DFT results

Compound & Space group & System & Theory & Work function [eV] \\
\hline
Ca$_3$Zn$_2$Si$_4$ (010) & C2/m, No. 12 & 8.2 Å slab & r²SCAN+rVV10 & 3.59 \\